With DD-PBE0 on HSE06 geometries, we obtain for Ag on Al's site in alpha-Al2O3 (space group R-3c) (charge 0, spin 1, about C3 symmetry, nucleus: Al with 6 O at 1.86 to 1.99 Å, 2.72 Å from the atom with the most spin) (remark: the isotropic part lacks core polarization) an a_iso(²⁷Al) of -4.81 MHz and a ²⁷Al dipolar hyperfine coupling b (A_∥ = a_iso + 2b) of 0.47 MHz.

With DD-PBE0 on HSE06 geometries, we obtain for the Zr(Al)–S(N) center in wurtzite AlN (space group P6_3mc) (charge -1, spin 1/2, about C1 symmetry, nucleus: Al with 4 N at 1.82 to 1.91 Å, 3.12 Å from the atom with the most spin) (remark: the ground state is unsure; the isotropic part lacks core polarization) an a_iso(²⁷Al) of 7.91 MHz and a ²⁷Al dipolar hyperfine coupling b (A_∥ = a_iso + 2b) of 1.03 MHz.